| Crystal | Symmetry | System | Functional | Result |
|---|---|---|---|---|
| ordered Zr0.5Ti0.5NiAuAl | P3m1, trigonal | - | MS-PBEl | calculated band gap 0.00 eV |
| ordered Si0.5Ge0.375Sn0.125 | Pmm2, orthorhombic | (010)-plane biaxial strain: +4.5% | PBEsol | lowest optical phonon at the zone centre (negative if imaginary) 71.30 cm⁻¹ |
| ordered Zn0.5Hg0.5AsP | C2, monoclinic | C2 ordering, 83% unlike pairs | PBEsol | calculated band gap 0.00 eV |
| stannite-type MgCu2SnS4 | - | - | r2SCAN | energy of formation -0.74 eV per atom |
| RhNi2Cu2Al5 | P4mm, tetragonal | (001)-plane biaxial strain: -0.5% | r2SCAN | lattice constant a 2.926 Å; lattice constant c 14.56 Å; density 6.427 g/cm³; mean distance to the nearest neighbour 2.511 Å; shortest distance from Ni to its first shell of neighbours 2.464 Å; longest distance from Ni to its first shell of neighbours 2.926 Å |
| C12H4N4S3 | Pna21, orthorhombic | P = 4.5 GPa | rVV10 | lowest optical phonon at the zone centre (negative if imaginary) 31.06 cm⁻¹ |
| Cu2HgSiS2TeSe | P1, triclinic | (001)-plane biaxial strain: -4.5% | r2SCANh | calculated band gap 1.34 eV |
| HfTi3C3Si | R3m | +1% uniaxial strain along [0001] | SOGGA | calculated band gap 0.00 eV |